At the r²SCAN level, LaP3O9·3H2O (P-6) shows a Vzz at the La nucleus of -4.34 ×10²¹ V/m², a La-site field-gradient asymmetry parameter of 0.00, a magnitude of e²qQ/h at the La site of 21.6 MHz, a frequency of the uppermost La NQR line of 4.63 MHz, a Vzz at the H nucleus of 4.01 ×10²¹ V/m² and a H-site field-gradient asymmetry parameter of 0.13.
At the r²SCAN level, terbium oxysulfide (Tb2O2S) (P-3m1) shows a mh (∥ ab) of 0.81 m_e and an effective hole mass along the crystallographic c axis of 4.7 m_e.
At the r²SCAN level, YMgZnGa (F-43m) shows an absorption cross section per unit volume of a small sphere in water from 400 to 700 nm of 11 μm²/μm³ and an absorption cross section per unit volume of a small sphere in water from 700 to 1350 nm of 6.2 μm²/μm³.
According to r²SCAN, Ti5Sb3N (P6_3/mcm) has a mean atomic volume of 17 Å3/atom.
According to r²SCAN, ScZr2Co9 (R-3m) has a mean atomic volume of 13 Å3/atom.
At the r²SCAN level, Zr2Ni2Pd (P4/mbm) shows a real part of the dielectric constant at a wavelength of 633 nm of 1.8 and an optical dielectric constant (imaginary part, 633 nm) of 20.
At the r²SCAN level, bismuth scandium oxide (BiScO3) (Pnma) shows an electron density-of-states effective mass of 0.67 m_e, a CB effective density of states at 300 K of 1.4e+19 cm⁻³, a splitting between the lowest and second-lowest conduction bands of 0.82 eV, a hole effective mass of 1.9 m_e, a hole DOS effective mass of 5.9 m_e and a 300 K effective density of valence-band states NV of 3.6e+20 cm⁻³.
At the r²SCAN level, TaCo4B2 (Cmmm) shows a smallest boron–boron separation d_min of 1.74 Å, a minimum cobalt–boron bond distance d_min of 2.11 Å and a minimum tantalum–boron bond distance d_min of 2.53 Å.